With r2SCANh, we obtain for LuCd2TaO6 (R3) a formation energy of -2.58 eV per atom.
Calculations on Na2W2O7 (sodium ditungstate) (C2) with r2SCAN+U yield a formation energy of -2.23 eV per atom. Experimentally, Na2W2O7 (Cmce) has a formation enthalpy of -2401 kJ/mol, or -2.262 eV/atom.
Calculations on HgAu2S2 (C2/m) with r2SCAN+rVV10 yield a formation energy of -0.14 eV per atom.
With r²SCAN, we obtain for TiTa2Be2 (P4/mbm) a formation energy of -0.13 eV per atom.
Calculations on Re4Os3Ir3Al10 (P4mm) with r²SCAN yield a formation energy of -0.62 eV per atom.
Calculations on inverse perovskite lithium barium fluoride with r²SCAN yield a formation energy of -3.81 eV per atom.
With r²SCAN, we obtain for CrSeI (I4_1md) a formation energy of -0.71 eV per atom.
Calculations on Ca3PN (Pnma) with PBE yield a formation energy of -1.06 eV per atom.